Computed values

According to r2SCAN meta-GGA, ZnRhZrHf [P4mm, #99] has a nearest neighbours (Hf–Rh) of 2.77 Å, a nearest neighbours (Hf–Zn) of 2.85 Å and a nearest neighbours (Zr–Rh) of 2.88 Å.
According to r2SCAN meta-GGA, Pd5Se [C2/m, #12] has a reflectance (450 nm) of 55 %, a reflectance (550 nm) of 59 %, a reflectance (633 nm) of 63 % and a reflectance (650 nm) of 64 %.
At the r2SCAN+rVV10 level, rock-salt yttrium antimonide [Fm-3m, #225] shows an elastic constant (C11) of 160 GPa, an elastic constant (C12) of 18.7 GPa and an elastic constant (C44) of 28.3 GPa.
At the r2SCAN meta-GGA level, Rh4HfSc3 [R-3m, #166] shows a bulk modulus of 159 GPa.
According to r2SCAN meta-GGA, Ni2TmSi2 [I4/mmm, #139] has a permittivity at 633 nm (ε1) of -2.2 and a permittivity at 633 nm (ε2) of 9.8.
At the r2SCAN+rVV10 level, SnTi4Te8 [F-43m, #216] shows an electrons per atom (filled shells, Ti 3d) of 2.8, a band centre from the Fermi level (filled shells, Ti 3d) of -1.83 eV, an electrons per atom (filled shells, Sn 5s) of 1.5, a band centre from the Fermi level (filled shells, Sn 5s) of -8.17 eV, an electrons per atom (filled shells, Sn 5p) of 2.2 and an electrons per atom (filled shells, Te 5s) of 1.8.
According to r2SCAN+rVV10, ScUPo3 [Cmcm, #63] has an electrons per atom (filled shells, U 6d) of 2.1, a band centre from the Fermi level (filled shells, U 6d) of -3.45 eV, an electrons per atom (filled shells, U 5f) of 3.2, a band centre from the Fermi level (filled shells, U 5f) of -0.55 eV, an electrons per atom (filled shells, Sc 3d) of 1.7 and a band centre from the Fermi level (filled shells, Sc 3d) of -2.68 eV.
At the r2SCAN+rVV10 level, Cr5KTe8 [C2/m, #12] shows a bulk modulus of 39 GPa.
According to r2SCAN shifted to the HSE06 gap, LuInO3 [Pnma] has a refractive index at 589 nm (along a) of 2.05, a refractive index at 589 nm (along b) of 2.02 and a refractive index at 589 nm (along c) of 2.05.
According to HSE06 hybrid DFT, Cr2CaRb3Br9 [P-3m1, #164] has a calculated band gap of 1.6 eV.
At the r2SCAN meta-GGA level, Ca2Ni4ZnGa3 [P-4m2] shows an electrons per atom (filled shells, Ga 4p) of 2.8 and a band centre from the Fermi level (filled shells, Ga 4p) of -2.78 eV.
At the r2SCAN meta-GGA level, SnBeAg2S4 [I-4, #82] shows a mean electron mass of 0.23 electron masses.
According to r2SCAN meta-GGA, NbCoPd [Cmcm] has a mean Bader basin volume (Nb) of 13.6 Å³, a mean Bader basin volume (Co) of 13.3 Å³ and a mean Bader basin volume (Pd) of 16.4 Å³.
According to r2SCAN meta-GGA, RhYSi [P4/nmm, #129] has a site moments (Y) of 0.10 μB.
According to r2SCAN meta-GGA, Bi2SrBaO6 [P2_1, #4] has an energy of formation of -2.0 eV per atom.
At the r2SCAN+rVV10 level, LaBiSe [P4/nmm] shows an interband ε2 (0.5 eV) of 16, an interband ε2 (0.75 eV) of 9.6, an interband ε2 (1 eV) of 5.2, an interband ε2 (1.25 eV) of 3.7, an interband ε2 (1.5 eV) of 3.0 and an interband ε2 (2 eV) of 5.1.